DFT results

Formula  System  Theory  Remark  Result
amorphous In-Ga-Zn-O (In:Ga:Zn = 1:4:1)  metal with a share of the trapped electrons at interstitial H (charge -1; with two electrons trapped on metals)  LAK ΔSCF on r2SCAN geometries  not checked against measurements; a learned potential made the glass; some sites may ionize in a larger cell; some sites include a lasting rearrangement of the glass; most sites are probably less stable than at charge +1  Zn 2p ΔBE spread (1σ over the 6 selected sites that are Zn) 0.23 eV
a-InZnO (In:Zn = 1:1)  nearest metal to an H on metal at an O vacancy holding one H (charge +1)  r2SCAN ΔSCF  not checked against measurements; a learned potential made the glass; some sites aren't minima in HSE06; some sites include a lasting rearrangement of the glass  Zn 2p ΔBE spread (1σ over the 14 selected sites that are Zn) 0.22 eV